| Crystal | Method | Energy from the start [eV] |
|---|---|---|
| Si: the Si(001) surface with 3 Al and 1 O added, structure 3eed07 | PBEsol | -0.60 |
| HfO2: polar orthorhombic HfO2 with 1 Si, 1 Y and 1 H added, and 2 Hf removed, structure 39cae8 | PBEsol | 0.24 |